Simulation summary

Q: What does HSE06 give for Zr substituting for Ni at the NiSi(101)/Si(111) interface (areal density 1.95 × 10¹⁴ cm⁻²) (remark: another sort of site lies lower; a lone dopant may differ; an idealized interface; the same calculation in r2SCAN failed its lab check)?
A: The ΦBn is 0.61 eV and the ΦBp is 0.55 eV.

Q: What does r2SCAN+rVV10 with HSE06 band edges give for P6422 TaSi2(10-10) on F-43m BeTe(110) (remark: this method failed a lab check: a barrier's change between two metals on one substrate)?
A: The Schottky barrier to the conduction band is 1.34 eV and the Schottky barrier to the valence band is 1.05 eV.

Q: What does HSE06 give for F as an interstitial at the interface of ScSi(010) on Si(001) (1.69×10¹⁴ per cm²) (remark: the Fermi level reaches a band edge; an idealized interface; the same calculation in r2SCAN failed its lab check)?
A: The ΦBn is 0.00 eV and the ΦBp is 1.15 eV.

Q: What does r2SCAN+rVV10 with HSE06 band edges give for CuSe2(010)/HgCdO2(010) (remark: this method failed a lab check: a barrier's change between two metals on one substrate)?
A: The Schottky barrier to the conduction band is 0.64 eV and the Schottky barrier to the valence band is 1.21 eV.

In experiments on Au on SiC (3C), the Schottky barrier for electrons is 1.39 eV (film, (111) face, 5 um radius diode, grown on 4H-SiC, I-V by C-AFM) and the Schottky barrier for holes is 1.12 eV (300 K, p-type, I-V).
Q: What does r2SCAN with HSE06 band edges give for the Au/3C-SiC(001) contact (remark: this method failed its lab check)?
A: The Schottky barrier to the conduction band is 0.19 eV and the Schottky barrier to the valence band is 2.03 eV.

Task: estimate the r2SCAN with HSE06 band edges result for the VPt/SiGe(110) contact (remark: this method failed its lab check).
Answer: Schottky barrier to the conduction band 0.80 eV and Schottky barrier to the valence band 0.23 eV

Task: estimate the r2SCAN with HSE06 band edges result for HfIr3 on c-BN(001) (remark: this method failed its lab check).
Answer: Schottky barrier to the conduction band 3.49 eV and Schottky barrier to the valence band 2.30 eV

Q: What does r2SCAN+rVV10 with HSE06 band edges give for V3B2(100)/FeP2(001) (remark: this method failed a lab check: a barrier's change between two metals on one substrate)?
A: The Schottky barrier to the conduction band is 0.75 eV and the Schottky barrier to the valence band is 0.87 eV.

Task: estimate the r2SCAN+rVV10 with HSE06 band edges result for IrO2(110)/ZnRh2O4(100) (remark: this method failed a lab check: a barrier's change between two metals on one substrate).
Answer: Schottky barrier to the conduction band 1.72 eV and Schottky barrier to the valence band 1.21 eV

Q: What does r2SCAN+rVV10 with HSE06 band edges give for Co(0001) bonded to C(110) (diamond structure)?
A: The Schottky barrier to the conduction band is 4.11 eV.

Q: What does r2SCAN with HSE06 band edges give for the Ba/β-Ga2O3(001) contact (remark: this method failed its lab check)?
A: The Schottky barrier to the conduction band is -0.38 eV and the Schottky barrier to the valence band is 4.56 eV.

Task: estimate the r2SCAN with hybrid band edges result for Mg0.6Ti0.4O1.4 on a Si substrate (remark: a learned potential made the glass; this method failed its lab check).
Answer: CBM of Mg0.6Ti0.4O1.4 relative to Si 1.045 eV and VBM of Si relative to Mg0.6Ti0.4O1.4 3.691 eV